DFT results

According to DFT (r2SCAN), La2AuGe [P21/m] (remark: metallic, and in good metals electrons carry most of the heat) has a B/G of 2.88, a longitudinal sound velocity of 3.41 km/s, a transverse acoustic velocity of 1.66 km/s, a v_m of 1.86 km/s, a θ_D of 183 K and a κ_L,min of 0.41 W/m·K. According to DFT (r2SCAN), PrPdGa [Pnma] (remark: metallic, and in good metals electrons carry most of the heat) has a B/G of 4.06, a longitudinal sound velocity of 3.80 km/s, a transverse acoustic velocity of 1.64 km/s, a v_m of 1.85 km/s, a θ_D of 199 K and a κ_L,min of 0.51 W/m·K. According to r2SCAN+rVV10, monoclinic InSbSe₄ [P2/m] has a B/G of 1.86, a longitudinal sound velocity of 3.11 km/s, a transverse acoustic velocity of 1.74 km/s, a v_m of 1.94 km/s, a θ_D of 195 K and a κ_L,min of 0.42 W/m·K. At the DFT (r2SCAN) level, CaLaCuIn [F-43m] (remark: metallic, and in good metals electrons carry most of the heat) shows a B/G of 2.48, a longitudinal sound velocity of 3.64 km/s, a transverse acoustic velocity of 1.86 km/s, a v_m of 2.09 km/s, a θ_D of 207 K and a κ_L,min of 0.46 W/m·K. According to r2SCAN+rVV10, Bi2Te2S [P21/m] has a B/G of 2.90, a longitudinal sound velocity of 2.66 km/s, a transverse acoustic velocity of 1.29 km/s, a v_m of 1.45 km/s, a θ_D of 136 K and a κ_L,min of 0.29 W/m·K. According to DFT (r2SCAN), LiSiB6 [Cmce] has a B/G of 1.12, a longitudinal sound velocity of 12.5 km/s, a transverse acoustic velocity of 7.98 km/s, a v_m of 8.77 km/s, a θ_D of 1264 K and a κ_L,min of 3.7 W/m·K. At the DFT (r2SCAN) level, hexagonal Y₃NiGa₂Al₃ [P6̄2m] (remark: metallic, and in good metals electrons carry most of the heat) shows a B/G of 1.29, a longitudinal sound velocity of 6.00 km/s, a transverse acoustic velocity of 3.70 km/s, a v_m of 4.08 km/s, a θ_D of 452 K and a κ_L,min of 1.0 W/m·K. According to DFT (r2SCAN), monoclinic Y₂Rh₂Ge [C2/c] (remark: metallic, and in good metals electrons carry most of the heat) has a B/G of 3.33, a longitudinal sound velocity of 4.55 km/s, a transverse acoustic velocity of 2.11 km/s, a v_m of 2.37 km/s, a θ_D of 261 K and a κ_L,min of 0.67 W/m·K. At the DFT (r2SCAN) level, Ca4LuO(BO3)3 [Cm] shows a B/G of 2.46, a longitudinal sound velocity of 6.59 km/s, a transverse acoustic velocity of 3.38 km/s, a v_m of 3.79 km/s, a θ_D of 490 K and a κ_L,min of 1.4 W/m·K. According to r2SCAN+rVV10, monoclinic TlCu₂IBr₂ [P2₁/m] has a B/G of 2.25, a longitudinal sound velocity of 2.31 km/s, a transverse acoustic velocity of 1.22 km/s, a v_m of 1.36 km/s, a θ_D of 136 K and a κ_L,min of 0.29 W/m·K. At the DFT (r2SCAN) level, monoclinic Au₃Sn₄ [C2/m] (remark: metallic, and in good metals electrons carry most of the heat) shows a B/G of 4.74, a longitudinal sound velocity of 3.12 km/s, a transverse acoustic velocity of 1.26 km/s, a v_m of 1.43 km/s, a θ_D of 148 K and a κ_L,min of 0.38 W/m·K. According to DFT (r2SCAN), orthorhombic SrLaPt₂ [Amm2] (remark: metallic, and in good metals electrons carry most of the heat) has a B/G of 2.67, a longitudinal sound velocity of 3.21 km/s, a transverse acoustic velocity of 1.60 km/s, a v_m of 1.80 km/s, a θ_D of 182 K and a κ_L,min of 0.41 W/m·K. At the DFT (r2SCAN) level, trigonal Ba₂Pd₄InGe [P3̄m1] (remark: metallic, and in good metals electrons carry most of the heat) shows a B/G of 2.81, a longitudinal sound velocity of 3.42 km/s, a transverse acoustic velocity of 1.68 km/s, a v_m of 1.89 km/s, a θ_D of 192 K and a κ_L,min of 0.44 W/m·K. At the DFT (r2SCAN) level, orthorhombic Mn₃Pd₄Cu [Fmmm] (remark: metallic, and in good metals electrons carry most of the heat) shows a B/G of 2.27, a longitudinal sound velocity of 5.00 km/s, a transverse acoustic velocity of 2.64 km/s, a v_m of 2.95 km/s, a θ_D of 361 K and a κ_L,min of 0.97 W/m·K. At the DFT (r2SCAN) level, tetragonal WFeIr₆ [P4/mmm] (remark: metallic, and in good metals electrons carry most of the heat) shows a B/G of 1.64, a longitudinal sound velocity of 5.52 km/s, a transverse acoustic velocity of 3.20 km/s, a v_m of 3.55 km/s, a θ_D of 437 K and a κ_L,min of 1.1 W/m·K. According to DFT (r2SCAN), tetragonal Mg₂Ir₅B₂As [P4/mbm] (remark: metallic, and in good metals electrons carry most of the heat) has a B/G of 2.35, a longitudinal sound velocity of 5.07 km/s, a transverse acoustic velocity of 2.64 km/s, a v_m of 2.95 km/s, a θ_D of 373 K and a κ_L,min of 1.0 W/m·K.